Calculated properties

| compound | symmetry | case | functional | net magnetic moment [μB/atom] |
|---|---|---|---|---|
| C10H24N2NiO6 | C2 | - | rVV10 | 0.05 |
| Co-Cu-Al compound Co5CuAl4 | P4/mmm | 2.5 GPa | vdW-DF2 | 0.00 |